{"compound": "Ca₄Pd₂Pt", "space_group": "R-3m", "method": "DFT-r2SCAN", "average QTAIM charge of Ca [e]": 1.31, "average QTAIM charge of Pd [e]": -1.77, "average QTAIM charge of Pt [e]": -1.69}
{"compound": "CuCrTiS4", "space_group": "P2/m", "method": "DFT-r2SCAN", "average QTAIM charge of Cu [e]": 0.68, "average QTAIM charge of Cr [e]": 1.38, "average QTAIM charge of Ti [e]": 1.83, "average QTAIM charge of S [e]": -0.97}
{"compound": "I₈Sr₃Yb", "space_group": "Cm", "method": "r²SCAN+rVV10", "average QTAIM charge of Sr [e]": 1.56, "average QTAIM charge of Yb [e]": 1.50, "average QTAIM charge of I [e]": -0.77}
{"compound": "S₆Sc₂TeTl₂", "space_group": "C2/m", "method": "r²SCAN+rVV10", "average QTAIM charge of Tl [e]": 0.65, "average QTAIM charge of Sc [e]": 1.87, "average QTAIM charge of Te [e]": 1.32, "average QTAIM charge of S [e]": -1.06}
{"compound": "AlIr₃Sc₄", "space_group": "P4/mmm", "method": "DFT-r2SCAN", "average QTAIM charge of Sc [e]": 1.58, "average QTAIM charge of Ir [e]": -2.01, "average QTAIM charge of Al [e]": -0.30}
{"compound": "SrCo2P2N", "space_group": "I4/mmm", "method": "DFT-r2SCAN", "average QTAIM charge of Sr [e]": 1.46, "average QTAIM charge of Co [e]": 0.06, "average QTAIM charge of P [e]": 0.26, "average QTAIM charge of N [e]": -2.10}
{"compound": "RbGe3NbO9", "space_group": "P-6c2", "method": "DFT-r2SCAN", "average QTAIM charge of Rb [e]": 0.91, "average QTAIM charge of Ge [e]": 2.52, "average QTAIM charge of Nb [e]": 2.99, "average QTAIM charge of O [e]": -1.27}
{"compound": "BaCs₆I₈", "space_group": "R-3", "method": "r²SCAN+rVV10", "average QTAIM charge of Cs [e]": 0.82, "average QTAIM charge of Ba [e]": 1.49, "average QTAIM charge of I [e]": -0.80}